| crystal | symmetry | functional | maximum long-time d-shell magnetic moment in the paramagnetic phase [μB] | largest instantaneous d-electron local moment [μB] | quasiparticle mass enhancement factor m*/mb |
|---|---|---|---|---|---|
| NiRh₄ | R3̄m, #166 | PBEsol+DMFT | 0.285 | 1.313 | 1.431 |